Calculated properties

HfWN$_2$(11$\bar{2}$0) surface (P$\bar{6}$m2, No. 187), 8.8 Å film by vdW-DF-cx -> work function 3.93 eV
ordered PbS$_{0.2}$Se$_{0.4}$Te$_{0.4}$(11$\bar{2}$0) surface (R3m, No. 160), 4.4 Å film by DFT-PBEsol -> mean distance to the nearest neighbour 2.821 Å, distance between the film's outermost nuclei 2.430 Å, shortest distance between two atoms 2.697 Å
RuPdSi$_4$(11$\bar{2}$0) surface (R$\bar{3}$m, No. 166), 6.1 Å film by DFT-PBE -> surface energy 1.15 J/m2
CaZn$_2$Sb$_2$(11$\bar{2}$0) surface (P$\bar{3}$m1, No. 164), 8.7 Å film by PET-OMat-S (machine-learned potential) -> surface energy 0.41 J/m2
PbZnS$_2$ (R3m, No. 160) by PET-MAD-S 1.6 (machine-learned potential) -> shear modulus (Hill average) 19.20 GPa, Young's modulus (Hill average) 50.23 GPa, elastic constant C11 83.19 GPa, elastic constant C12 37.36 GPa, elastic constant C13 19.13 GPa, elastic constant C33 77.28 GPa
Si$_2$C$_3$ (I$\bar{4}$m2, No. 119), F substitutional on C (site 4 of 4), 1 in 30 by SevenNet-0 (machine-learned potential) -> substitution energy -1.27 eV
TiSi (Cmmm, No. 65) by DFT-PBEsol -> density of states within about 0.2 eV of the Fermi level 0.564 states/eV per atom
NiAl$_2$(001) surface (Immm, No. 71), 12.0 Å film by MACE-MPA-0 (machine-learned potential) -> surface energy 1.27 J/m2